First-principles data

formula	space group	case	functional	remark	result	experimental value
LaAlO3	Imma	-	MACE-MPA-0+D3(BJ) (machine-learned potential)	-	formation enthalpy -3.58 eV/atom	LaAlO3 (perovskite, R-3c): formation enthalpy = -1801.6 kJ/mol (298 K)
ordered Ba0.5Ca0.5Si2	C2221	-	SevenNet-0 (machine-learned potential)	-	V/N 23.5 Å³ per atom	-
KLaZr2O6	Amm2	under 4 GPa	SevenNet-0+D3(BJ) (machine-learned potential)	-	V/N 14.1 Å³ per atom	-
Mn4Ir3RhSi4	Pm	-2.4% uniaxial strain along [010]	PBE	-	electronic density of states near the Fermi level (within about 0.4 eV) 0.526 states/eV per atom; spin polarization P close to the Fermi level -15.94 %; max. atomic spin moment m_s 3.373 μ_B; energy relative to the unstrained structure 4.413 meV per atom; uniaxial stress σ (positive in tension) -4.098 GPa	-
PtNi3Si4	Pm	-	revPBE	-	electronic density of states near the Fermi level (within about 0.2 eV) 0.299 states/eV per atom	-
Sb2SeTe2	-	sheet	MACE-MPA-0 (machine-learned potential)	-	lowest zone-center optical phonon frequency (negative if imaginary) 49.54 1/cm	-
WS2	-	sheet	Stillinger-Weber (force field)	without LO-TO splitting	highest phonon wavenumber at q = 0 (without LO–TO splitting) 486 1/cm	-
ordered CdSe0.5S0.5	P-4m2	-	PBEsol+D3(BJ)	-	calculated bandgap 0.74 eV	-
ordered Hg0.25Zn0.75S0.75Te0.25	Cm	uniaxial strain ε = +1.5% along [001]	HSE06+D3(BJ)-ATM	doubtful: it includes the strain energy of another functional's geometry	energy relative to the unstrained structure 1.694 meV per atom	-
PbSnO2	-	sheet, +1% in-plane uniaxial strain perpendicular to the shortest lattice vector	LDA	-	electron effective mass 1.12 m₀	-
WMo4	R-3m	-	PBEsol	-	lattice parameter a 2.974 angstrom; unit cell dimension c 30.98 angstrom; ρ 11.91 g/cm^3; average nearest-neighbor distance 2.681 angstrom	-
LaNaO2	R-3m	under 10 GPa	PBEsol	-	calculated bandgap 2.10 eV	-